Computed values

With RPBE, we obtain for an In substitutional neighboring interstitial Li in diamond-cubic Ge (at the experimental lattice parameters, charge state 0, C_3v symmetry) an average Li–Ge bond length (3 bonds of the defect Li, 64-site supercell, single k-point) of 2.577 Å.